Calculated properties

With r2SCAN+rVV10, we obtain for SrCaMgAsP (Cmc21) a mean Sr on-site force constant of 63 N/m, a mean Ca on-site force constant of 89 N/m, a mean Mg on-site force constant of 99 N/m, a mean As on-site force constant of 101 N/m and a mean P on-site force constant of 99 N/m.
With r2SCAN with spin–orbit coupling, we obtain for free holes in CaAu2GeSe4 (I222) (remark: The undoped crystal's own electrons and holes change the coefficient by 10 μV/K or more up to 10¹⁸ per cm³ at 900 K, and the second set's often at heavier doping and lower temperature too. Those values hang on the gap, and on giving electrons and holes the same relaxation time. r2SCAN usually makes a gap too narrow. HSE06 gives these bands a gap of 1.52 eV) a maximum PF/τ at 300 K of 4.2 ×10¹⁰ W/(m K² s), a maximum PF/τ at 600 K of 10 ×10¹⁰ W/(m K² s) and a maximum PF/τ at 900 K of 16 ×10¹⁰ W/(m K² s).
Calculations on free holes in SrPdSi (P2_13) with r2SCAN with spin–orbit coupling (remark: The undoped crystal's own electrons and holes change the coefficient by 10 μV/K or more up to 10²¹ per cm³ at 300 K, up to 10²¹ at 600 K and up to 10²¹ at 900 K, and the second set's often at heavier doping and lower temperature too. Those values hang on the overlap, and on giving electrons and holes the same relaxation time. HSE06 gives these bands no gap) yield a S at carrier concentration 1e+18 cm⁻³ and T = 900 K of 28 μV K⁻¹, a S at carrier concentration 1e+19 cm⁻³ and T = 900 K of 28 μV K⁻¹, a S at carrier concentration 1e+20 cm⁻³ and T = 900 K of 28 μV K⁻¹ and a S at carrier concentration 1e+21 cm⁻³ and T = 900 K of 29 μV K⁻¹.
Calculations on Ca3MgFe2(CO3)6 (P-1) (temp. 600 K) with r2SCAN+U yield a 50% thermal conductivity accumulation frequency of 81 cm^-1 and a 90% thermal conductivity accumulation frequency of 207 cm^-1.